DFT results

crystal	space group	system	method	remark	result	lab value
Ag4Au4Pt	#139	-	DFT-r2SCAN	-	lattice constant a 8.595 Å; lattice constant c 4.176 Å; density 15.23 g/cm³; mean distance to the nearest neighbour 2.836 Å	-
AlScCuSe2Te2	#5	-	WC	-	calculated band gap 0.00 eV	-
silver phosphate	#121	-	DFT-HSE06	-	calculated smallest direct gap 2.375 eV	-
TiMo4Co	C2/m	on the lattice of TiMo4Al	DFT-PBEsol	-	magnetic moment 0.29 μB/atom	-
HgPb5Se6	#12	biaxially strained by -1.5% in the (001) plane	DFT-PBEsol	-	volume 27.2 Å³/atom	-
Ni2Pd2TiZr2As4	#6	biaxially strained by -1.5% in the (001) plane	DFT-r2SCAN	-	volume 16.3 Å³/atom	-
BiCa2NaO5	#71	-	MACE-MPA-0 (machine-learned potential)	-	volume 15.8 Å³/atom	-
Ni2GeSe4	Fd-3m	-	DFT-r2SCAN	-	density of states within about 0.4 eV of the Fermi level 0.660 states/eV per atom; elastic constant C11 78.62 GPa; elastic constant C12 77.81 GPa; elastic constant C44 32.86 GPa	-
HgCaKSb	#215	-	DFT-HSE06	-	calculated band gap 1.39 eV	-
Ni2PdHfSi4	#6	uniaxially strained by +2.4% along [001]	DFT (LDA)	-	density of states within about 0.2 eV of the Fermi level 0.434 states/eV per atom	-
ZnMn3C2	#194	spin-paired calculation	DFT-PBEsol	-	volume 9.7 Å³/atom	-
ordered Hg0.4Zn0.6Te	#160	-	Stillinger-Weber (force field)	-	shear modulus (Hill average) 17.75 GPa; Young's modulus (Hill average) 47.48 GPa; elastic constant C11 79.30 GPa; elastic constant C12 38.47 GPa; elastic constant C13 33.35 GPa; elastic constant C33 71.45 GPa	-
GeSnSSe	#25	-	DFT-HSE06	-	calculated band gap 0.68 eV	-
CdP2	Pna21	at 4 GPa	vdW-DF-cx	-	calculated band gap 1.43 eV	CdP2 (phase not stated) at ambient pressure: band gap 2.02 eV
Cu4PtNb	#216	-	DFT-PBEsol	-	density of states within about 0.2 eV of the Fermi level 0.602 states/eV per atom	-
BaRh3Pb2	P6/mmm	-	DFT-PBEsol	-	lowest optical phonon at the zone centre (negative if imaginary) -29.14 cm⁻¹	-
Y3Cu4Ge4	Immm	+3% uniaxial strain along [001]	MS-PBEl	doubtful: the average over energy may be far from the value at the Fermi level itself, and can even change the other way	density of states within about 0.4 eV of the Fermi level 0.223 states/eV per atom	-
trirutile copper(II) tantalate	-	uniaxial ε_[110] = -4.5%, ε⊥ = 0	DFT-r2SCAN	-	magnetic moment 0.11 μB/atom	-
RbGaAsH	P63mc	on the lattice of RbAlAsH	DFT-r2SCAN	-	bulk modulus 35 GPa	-
PbCoZrLi	#131	-	HSE12	-	density of states within about 0.4 eV of the Fermi level 0.328 states/eV per atom; spin polarisation near the Fermi level -19.98 %; largest spin moment on one atom 1.831 μB	-
SiO2	P21	-	MS0	doubtful	hole mass (harmonic mean over directions) 2.657 m_e	-
BaMn2Sn2	I4/mmm	-	MACE-MPA-0 (machine-learned potential)	-	formation energy -0.17 eV/atom	-
AlHg2AgSe4	#121	-	DFT-PBEsol	-	volume 26.5 Å³/atom	-
C16H11IO	P1	-	HSE06+D3	-	calculated band gap 3.03 eV	-